DFT results

| compound | symmetry | functional | formation energy per atom [eV per atom] |
|---|---|---|---|
| S₄WZr | Cmm2, no. 35 | optB88-vdW | -1.27 |